Calculated properties

HSE06 on r²SCAN geometries predicts that an O atom (bonded to 1 In, 1 Ga and 2 Zn at 1.87 to 2.24 Å) in amorphous InGaZnO4 cooled from the melt at 3 K/ps (defect-free, quenched sample 3) (remark: such values missed their lab check; a learned potential made the glass) has a ¹⁷O C_Q of -3.63 MHz.